* Ir (111), bare, tricarbonyl(trimethylenemethane)ruthenium adsorbed on a full inhibitor layer of (dimethylamino)trimethylsilane (bound by SiMe3(NMe2) → SiC5H14N* + ½ H2; 1.9 per nm²), less one molecule per cell,, 1.59 nm² supercell: r²SCAN+rVV10 shortest distance from the molecule's C to the surface's Ir 2.14 Å, height of the precursor's Ru above the undisturbed layer's top heavy atom -0.6 Å, net Bader charge of the adsorbed molecule -0.43 e